First-principles data

aqueous [Cu(OH)(H2O)5]²⁺, octahedral, triplet by B3LYP-D4/C-PCM with no outer waters (remark: a ligand is largely a radical, so the oxidation state is only formal) -> d_min(Cu–OH2) 2.013 Å, d_max(Cu–OH2) 2.285 Å, Cu–OH distance 2.413 Å